Simulation summary

formula; case; theory; remark; result
V_Si-3H complex near the Si4O5N2/Si(001) interface; 3.4 Å from interface 1 on the Si side; TASK; "one site in one model; the same calculation in HSE06 missed its lab check"; E(0/-1) − E_V, with E_V of Si 0.85 eV
B_Si–H complex near the Si(001)/Si3N4 interface; 9.3 Å from interface 1 on the Si side; r²SCAN; "one site in one model; one charge is only metastable; the same calculation in HSE06 missed its lab check"; E(0/-1) − E_V, with E_V of Si 0.95 eV
In_Si–H complex near the Si(001)/HfO2 interface; 3.0 Å into the silicon from its upper (001) interface with HfO2 (interface 1); r²SCAN; "one site in one model; one charge is only metastable; its depth differs with its charge; the same calculation in HSE06 missed its lab check"; E(+1/0) − E_V, with E_V of Si -1.04 eV
N on O's site near the interface of SiO2 on Si(001); Δz = 0.3 Å into Si from interface 2, site with coordination 2 (all Si); TASK; "one site in one model; one charge is only metastable; includes a wider rearrangement of the stack; its depth differs with its charge; the same calculation in HSE06 missed its lab check"; E(+1/0) − E_V, with E_V of Si -0.65 eV
interstitial O near the interface of Hf0.5Zr0.5O2/SiO2 on Si(001); 1.5 Å into the amorphous SiO2 from interface 3, the second interface of SiO2 with Hf0.5Zr0.5O2, bonded to 1 O + 1 Si at charge 0, bonded to 2 Si at charge -2; r²SCAN; "one site in one model; one charge is only metastable; not converged with the cell's size; the same calculation in HSE06 missed its lab check"; "E(0/-1) − E_V, with E_V of Si -0.77 eV; E(0/-2) − E_V, with E_V of Si -1.10 eV; E(-1/-2) − E_V, with E_V of Si -1.44 eV"
near-interface O vacancy in HfSiO4/Si(001); amorphous HfSiO4 side, 2.7 Å from Si/HfSiO4 interface 1 at the upper Si(001) face, site with 2 Hf and 1 Si as bonded neighbors; TASK; "one site in one model; a metastable level in HSE06; includes a wider rearrangement of the stack; not converged with the cell's size; a lower structure may be missing; the same calculation in HSE06 missed its lab check"; E(+2/+1) − E_V, with E_V of Si 0.78 eV
near-interface O vacancy in Si2N2O/Si(001); d = 4.0 Å from interface 1 into a-Si2N2O, local coordination 2 × Si; HSE06; "one site in one model; one charge is only metastable; this method missed its lab check"; "E(+2/0) − E_V, with E_V of Si -0.46 eV; E_CBM(Si) − ε(+2/0) 1.59 eV; E_t − E_v (+2/0), a-Si2N2O 1.18 eV; E_C − E_t (+2/0, a-Si2N2O) 3.83 eV; E(+1/0) − E_V, with E_V of Si -1.20 eV; E_CBM(Si) − ε(+1/0) 2.33 eV"
O vacancy with 2 N in place of 2 O beside it near the interface of Al2O3 on Si(001); 0.2 Å into amorphous Al2O3 from interface 1, the upper Si(001) face against Al2O3; HISS; "one site in one model; its rebonding leaves an atom further out short of a bond; the same calculation in HSE06 missed its lab check"; E(+2/+1) − E_V, with E_V of Si 0.16 eV